hydroxylated anatase TiO2(001) at a terminal OH coverage of 4.7 nm⁻², surface O atom (bonded to 2 Ti, and to Si of the adsorbate; 0.9 Å below the adsorbate-free surface's top heavy atom) beside intact adsorbed SiH2Cl2, coverage 0.78 per nm² by r²SCAN+rVV10 (remark: the real surface's full reconstruction is left out; partly dissociated, with a bond stretched by over 18%) → shortest O-Ti bond distance 1.99 Å, maximum O–Ti bond length 2.11 Å, distance from surface O to the bonded Si atom of the adsorbate 1.65 Å